Calculated properties

AlScBi2O6 [R3]; PBEsol; mixing enthalpy with respect to R3c BiAlO3 and R3c BiScO3: 7.935 meV atom⁻¹